Calculated properties

HSE06 run on silicon atom jump along the Si⁰–Si³⁺–O pathway in model D of the Si(110)–SiO2 interface (entry 18, with Si–Si length 2.36 Å and Si–O–Si bond angle 129°) finished: E_form vs. the atom in crystalline Si = 2.59 eV, reaction energy of the hop = 0.510 eV, migration energy = 1.60 eV